Calculated properties

Within PBE+D3(BJ), a 2D form of Bi2Te3 (bismuth telluride) (R-3m, rhombohedral) (3-layer stack) is found to have a mean distance to the nearest neighbour of 3.101 Å, a height between the outermost atoms of 27.83 Å and a mean spacing of the layers of 10.14 Å.